PBEsol gives the (010) surface of Nb10C7 (C2/m) (15.5 Å film) a D(E) averaged from about 0.2 eV below to about 0.2 eV above EF of 0.577 states/eV per atom.
optB88-vdW predicts that Ag5Cu4 (Fmmm) has a D(E) averaged from about 0.2 eV below to about 0.2 eV above EF of 0.273 states/eV per atom.
optB86b-vdW+SOC predicts that a (010)-cut slab of TaRu (about 10 Å thick, with Co for the outermost Ru) has a D(E) averaged from about 0.2 eV below to about 0.2 eV above EF of 1.147 states/eV per atom, a largest local spin magnetic moment μ_spin of 0.652 μB and a largest orbital moment magnitude on any atom of 0.080 μB.
r2SCAN+SOC predicts that the (001) surface of TaVSi (Pnma) (15.7 Å film) has a D(E) averaged from about 0.2 eV below to about 0.2 eV above EF of 0.545 states/eV per atom.
r2SCAN predicts that the (110) surface of Ni4CuSn (C2/m) (13.0 Å film) has a D(E) averaged from about 0.2 eV below to about 0.2 eV above EF of 1.055 states/eV per atom.
r2SCAN+SOC gives the (0001) surface of Ag3Te (P6_3/mmc) (9.5 Å film) a D(E) averaged from about 0.2 eV below to about 0.2 eV above EF of 0.238 states/eV per atom.
PBEsol predicts that the (101) surface of V5RuFe4 (P4/mmm) (8.5 Å film) (remark: doubtful) has a D(E) averaged from about 0.2 eV below to about 0.2 eV above EF of 1.081 states/eV per atom, a spin polarization P close to the Fermi level of 16.89 % and a largest local spin magnetic moment μ_spin of 1.319 μB.
HSE06 gives the (110) surface of Pt4Pd4Bi (I4/mmm) (12.0 Å film) a D(E) averaged from about 0.2 eV below to about 0.2 eV above EF of 0.630 states/eV per atom.
HSEsol predicts that the (100) surface of CaIrCoSi2 (I-4m2) (5.9 Å film) has a D(E) averaged from about 0.2 eV below to about 0.2 eV above EF of 0.502 states/eV per atom.
PBEsol predicts that the (010) surface of Au3Ag2CuIn2 (Cm) (4.5 Å film) has a D(E) averaged from about 0.2 eV below to about 0.2 eV above EF of 0.464 states/eV per atom.
vdW-DF3-opt2 predicts that RbCuTe3 (C2/c) (remark: doubtful) has a D(E) averaged from about 0.2 eV below to about 0.2 eV above EF of 0.296 states/eV per atom.
vdW-DF3-opt2 gives the (100) surface of Cu8Al3 (C2/m) (11.9 Å film) a D(E) averaged from about 0.2 eV below to about 0.2 eV above EF of 0.376 states/eV per atom.
r2SCAN gives Mg3WRh4 (I4/mmm) a D(E) averaged from about 0.2 eV below to about 0.2 eV above EF of 0.261 states/eV per atom.
PBEsol predicts that the (100) surface of CaAg2GaS4 (I-42m) (16.9 Å film) has a D(E) averaged from about 0.2 eV below to about 0.2 eV above EF of 0.321 states/eV per atom.
PBEsol predicts that the (010) surface of BaLa5Sb6 (C2/m) (6.9 Å film) has a D(E) averaged from about 0.2 eV below to about 0.2 eV above EF of 0.783 states/eV per atom.
PBEsol predicts that a (100)-cut slab of Hf3Si (about 11 Å thick) has a D(E) averaged from about 0.2 eV below to about 0.2 eV above EF of 0.904 states/eV per atom.
HSE06 gives the (110) surface of Y3Ru2Ni (P4/mmm) (9.5 Å film) a D(E) averaged from about 0.2 eV below to about 0.2 eV above EF of 0.590 states/eV per atom.
HISS predicts that TaNb6 (I4/mmm) has a D(E) averaged from about 0.2 eV below to about 0.2 eV above EF of 1.205 states/eV per atom.
MVS gives ZrPtSi (P6_3mc) a D(E) averaged from about 0.2 eV below to about 0.2 eV above EF of 0.224 states/eV per atom.
PBEsol gives a (100)-cut slab of Mg2ScSn3 (about 9 Å thick ({110} on the underlying tetragonal axes), with Zn for the outermost Mg) a D(E) averaged from about 0.2 eV below to about 0.2 eV above EF of 0.562 states/eV per atom.
LDA (VWN) predicts that the (001) surface of VNiGe (Pnma) (14.0 Å film) has a D(E) averaged from about 0.2 eV below to about 0.2 eV above EF of 0.875 states/eV per atom.
optB86b-vdW predicts that a (100)-cut slab of IrSn4 (about 13 Å thick) (remark: doubtful) has a D(E) averaged from about 0.2 eV below to about 0.2 eV above EF of 0.552 states/eV per atom.
N12 gives a (10-10)-cut slab of CuSe2 (about 10 Å thick) a D(E) averaged from about 0.2 eV below to about 0.2 eV above EF of 0.536 states/eV per atom.
BEEF-vdW gives the (10-10) surface of LuCuIn (P-62m) (6.3 Å film) a D(E) averaged from about 0.2 eV below to about 0.2 eV above EF of 0.892 states/eV per atom.
r2SCAN+D3(BJ) gives a nanosheet of V2CAs2 (R-3m) (1 layer) a D(E) averaged from about 0.2 eV below to about 0.2 eV above EF of 0.641 states/eV per atom.
WC gives the (100) surface of SrScSb (P4/nmm) (11.3 Å film) a D(E) averaged from about 0.2 eV below to about 0.2 eV above EF of 1.147 states/eV per atom.
PBEsol gives the (11-20) surface of BaLaTe2 (R-3m) (4.6 Å film) a D(E) averaged from about 0.2 eV below to about 0.2 eV above EF of 0.920 states/eV per atom.
HSE06 gives the (100) surface of YbGa2Al2 (I4/mmm) (6.2 Å film) (remark: doubtful) a D(E) averaged from about 0.2 eV below to about 0.2 eV above EF of 0.354 states/eV per atom.
PBEsol gives the (001) surface of NiV2S4 (C2/m) (15.6 Å film) a D(E) averaged from about 0.2 eV below to about 0.2 eV above EF of 0.757 states/eV per atom.
LDA predicts that the (10-10) surface of Fe (P6/mmm) (4.5 Å film) has a D(E) averaged from about 0.2 eV below to about 0.2 eV above EF of 1.568 states/eV per atom, a spin polarization P close to the Fermi level of -21.28 % and a largest local spin magnetic moment μ_spin of 2.530 μB.
HSE06 gives the (110) surface of half-Heusler YbPdBi (11.7 Å film) (remark: doubtful) a D(E) averaged from about 0.2 eV below to about 0.2 eV above EF of 0.559 states/eV per atom.
PBEsol gives the (110) surface of YAl (Pm-3m) (10.1 Å film) a D(E) averaged from about 0.2 eV below to about 0.2 eV above EF of 0.593 states/eV per atom.